formula  case  method  Bader charge of the reacting Ru atom at the transition state [e]  Bader charge of the reacting C atom at the transition state [e]  Bader charge of the reacting H atom at the transition state [e]
Ru(0001)-(2×2)-O (0.25 ML, hcp sites)  reaction Hf(NMe2)4 → C8H23HfN4* + H* (by C-H scission, on the surface's metal atoms; Hf(NMe2)4 = tetrakis(dimethylamido)hafnium) at a full inhibitor layer of (dimethylamino)trimethylsilane (bound by SiMe3(NMe2) → SiC3H9* + C2H6N*; 1.1 per nm²), less one molecule per cell,, 1.76 nm² surface unit cell  r2SCAN+rVV10  0.21  0.31  -0.05